Formula & Symmetry & System & Theory & Result \\
\hline
Ho$_{2}$TeS$_{2}$ & Immm & (011) surface & r2SCAN & surface energy σ 0.42 J/m^2 \\
cadmium zinc selenide (Cd$_{2}$ZnSe$_{3}$) & Imm2 & - & r2SCAN+rVV10 & E$_{f}$ -0.75 eV/atom \\
Ti3AlC4 & Pm-3m & interstitial C & r2SCAN & C–host binding energy for a single guest atom 0.58 eV; volume change on inserting one C atom 6.2 Å3; net cell magnetic moment change ΔM for one added C atom 0.00 μ_B \\
Nd6Pd13Zn4 & Im-3m & - & r2SCAN & density 9.40 g/cm³; energy relative to the most stable decomposition products -39 meV atom⁻¹; DOS at E$_{F}$ 0.33 per eV per atom \\